rev-vdW-DF2 gives the band of the O-H stretch of OH bonded to Hf and Si (one mode per cell) at the reacting site before the step O-H* + O-Hf(OMe)3* → (O)2Hf(OMe)2* + MeOH (earlier: Hf(OMe)4 monomer binds at O-H and loses OMe as MeOH) on a-SiO<sub>2</sub> surface at a coverage of 4.1 OH/nm² (1.5 nm² surface cell) (remark: one small patch, and a learned potential made the glass) a bond length averaged over the stretching bonds of 0.975 Å.
DFT-PBEsol predicts that the band of the Hf-N stretch of N bonded to two C and Hf (mixed with the rock of CH3 bonded to C; rock of CH3 bonded to N; the higher in wavenumber of 2 such; 2 modes per cell) at the reacting site after the step N-H* + Hf(NEtMe)4 → N-Hf(NEtMe)3* + HNEtMe on Si(100)-(2×1), with one NH2 and one H on each dimer, and every NH2 on the same side of the row (1.2 nm² cell) (remark: the product may have lower forms) has a bond length averaged over the stretching bonds of 2.063 Å.